| Crystal | System | Method | Remark | Result |
|---|---|---|---|---|
| amorphous 3:1:2 indium-gallium-zinc oxide | O atom (bonded to 2 In and 1 Ga; 3.11 Å from the defect) at interstitial H (charge -1; as a hydroxyl; nearest metals In at 2.3 Å, In at 2.4 Å, In at 2.4 Å, In at 2.8 Å and In at 2.9 Å) | LAK on r2SCAN geometries | such values missed their lab check; a learned potential made the glass; it may ionize in a larger cell; metals trap two of the electrons, and in HSE06 such forms are almost never as stable as charge +1 | C_Q (e²qQ/h) of ¹⁷O 5.09 MHz |
| a-InGaZnO$_{4}$ obtained at a quenching rate of 270 K ps⁻¹ | O atom (bonded to 2 In and 1 Ga; 3.56 Å from the defect) at interstitial H (charge +1; as a hydroxyl; nearest metals Ga at 2.4 Å, Zn at 2.6 Å, Ga at 2.6 Å, In at 2.7 Å and In at 2.7 Å) | HSE06 on r2SCAN geometries | such values missed their lab check; a learned potential made the glass | C_Q (e²qQ/h) of ¹⁷O 5.06 MHz |
| amorphous 1:4:1 indium-gallium-zinc oxide | O atom (bonded to 1 In and 2 Ga at 1.84 to 2.07 Å), defect-free, quenched sample 1 | r2SCAN | such values missed their lab check; a learned potential made the glass | C_Q (e²qQ/h) of ¹⁷O 4.90 MHz; η (EFG) 0.57 |
| non-crystalline In$_{2}$O$_{3}$ | O atom (bonded to 3 In; 2.96 Å from the defect) at interstitial H (charge +1; as a hydroxyl; nearest metals In at 2.9 Å, In at 2.9 Å, In at 2.9 Å, In at 3.1 Å and In at 3.1 Å) | LAK on r2SCAN geometries | such values missed their lab check; a learned potential made the glass | C_Q (e²qQ/h) of ¹⁷O 5.45 MHz |
| amorphous InGaO_x (In/Ga = 1/1) | O atom (bonded to 3 In and 1 Ga; 3.48 Å from the defect) at interstitial H (charge +1; as a hydroxyl; nearest metals Ga at 2.5 Å, Ga at 2.7 Å, In at 2.7 Å, In at 2.7 Å and Ga at 2.8 Å) | r2SCAN | such values missed their lab check; a learned potential made the glass; the sign means little, as η is near 1 | C_Q (e²qQ/h) of ¹⁷O -3.03 MHz; η (EFG) 0.93 |
| amorphous 4:2:3 indium-gallium-zinc oxide | O atom (bonded to 2 In and 1 Zn at 1.93 to 2.12 Å), defect-free, quenched sample 4 | r2SCAN | such values missed their lab check; a learned potential made the glass; the sign means little, as η is near 1 | C_Q (e²qQ/h) of ¹⁷O 3.32 MHz; η (EFG) 0.95 |
| amorphous 2:1:2 indium-gallium-zinc oxide | O atom (bonded to 3 In and 1 Zn; 2.46 Å from the defect) at an O vacancy (charge +2; the missing O was bonded to 2 In, 1 Ga and 1 Zn; nearest metals Ga at 2.1 Å, Zn at 2.4 Å, In at 2.4 Å, In at 2.6 Å and Ga at 3.2 Å) | HSE06 on r2SCAN geometries | such values missed their lab check; a learned potential made the glass | C_Q (e²qQ/h) of ¹⁷O 3.59 MHz |
| amorphous 1:1:2 indium-gallium-zinc oxide | O atom (bonded to 2 In and 1 Zn; 3.61 Å from the defect) at an O vacancy (charge 0; the missing O was bonded to 1 Ga and 2 Zn; nearest metals Ga at 1.5 Å, Zn at 1.6 Å, Zn at 1.7 Å, Zn at 3.2 Å and Ga at 3.3 Å) | r2SCAN | such values missed their lab check; a learned potential made the glass | C_Q (e²qQ/h) of ¹⁷O 5.26 MHz; η (EFG) 0.57 |